Rb2Na2Au2Te5 (Imm2), element: Te | r2SCAN, with a core hole | average Te 3d5/2 core-electron binding energy (CEBE) in the core-hole approach: 572.88 eV | maximum Te 3d5/2 BE difference between sites: 1.17 eV